DFT results

## Cu(dmap)2 adsorbed on Al-terminated θ-CuAl2(001) precovered with 2.7 CH3CH(CH2)CH3 per nm², 1.83 nm² cell, dmap: 1-dimethylamino-2-propoxide
r2SCAN+rVV10//rev-vdW-DF2 results
remark: the same calculation in rev-vdW-DF2 missed its lab check on clean surfaces; the surface itself rearranges; the layer rearranges into a higher form than its reference, and a lower one may exist; a bond is so stretched that an adsorbate may be little more than its pieces; the search may have missed a lower arrangement of the layer; the clean surface was searched harder than the layer; it binds differently on the clean surface
change in adsorption energy relative to the clean surface (positive = weaker binding): 0.35 eV

## SiH2I adsorbed on Si-terminated IrSi(011) (axes b < a < c) precovered with 2.5 CH2CHCH2 per nm², cell cross-section 1.57 nm^2
rev-vdW-DF2 results
remark: this method missed its lab check on clean surfaces; an adsorbed state may be short-lived
change in adsorption energy relative to the clean surface (positive = weaker binding): 0.07 eV

## SiHCl3 adsorbed at 2.9 CH2CHCH2 nm⁻² precoverage on the Ni-terminated δ-Ni2Si(100) surface (axes b<a<c), cell cross-section 1.05 nm^2
optB88-vdW//rev-vdW-DF2 results
remark: the same calculation in rev-vdW-DF2 missed its lab check on clean surfaces; the layer rearranges into a higher form than its reference, and a lower one may exist; a pose with a barely broken bond is lower; an adsorbed state may be short-lived; it may split as it lands
change in adsorption energy relative to the clean surface (positive = weaker binding): 0.78 eV

## SiH2Cl2* on Ni/Si-terminated NiSi(111) bearing 1.9 pre-adsorbed N,N′-dimethylacetamidinate (Me-amd) ligands per nm², 1.54 nm² cell, Me-amd: N,N'-dimethylacetamidinate
optB88-vdW//rev-vdW-DF2 results
remark: the same calculation in rev-vdW-DF2 missed its lab check on clean surfaces; an adsorbed state may be short-lived; the search may have missed a lower arrangement of the layer; the clean surface's cell may differ in width
change in adsorption energy relative to the clean surface (positive = weaker binding): -0.23 eV

## NH2 adsorbed on Ir(111) precovered with 1.9 (Cp) per nm², 1.61 nm² cell
rev-vdW-DF2 results
remark: this method missed its lab check on clean surfaces; the layer rearranges into a lower form than its reference; the clean surface's cell may differ in width
change in adsorption energy relative to the clean surface (positive = weaker binding): 0.30 eV

## HI adsorbed on Ru(0001) precovered with 1.9 (MeCp) per nm², 1.59 nm² cell
r2SCAN+rVV10//rev-vdW-DF2 results
remark: the same calculation in rev-vdW-DF2 missed its lab check on clean surfaces; an adsorbed state may be short-lived; the clean surface's cell may differ in width
change in adsorption energy relative to the clean surface (positive = weaker binding): -0.01 eV

## SiHCl3 adsorbed on Si-terminated NbSi2(10-12) precovered with 6.5 Br per nm², 1.53 nm² cell
rev-vdW-DF2 results
remark: this method missed its lab check on clean surfaces; the surface itself rearranges; an adsorbed state may be short-lived
change in adsorption energy relative to the clean surface (positive = weaker binding): 0.06 eV

## MoBr4* on NH-precovered Mo(110), 10.7 NH nm⁻², cell cross-section 1.12 nm^2
r2SCAN+rVV10//rev-vdW-DF2 results
remark: the same calculation in rev-vdW-DF2 missed its lab check on clean surfaces; an adsorbed state may be short-lived; it may split as it lands; the clean surface was searched harder than the layer
change in adsorption energy relative to the clean surface (positive = weaker binding): 3.48 eV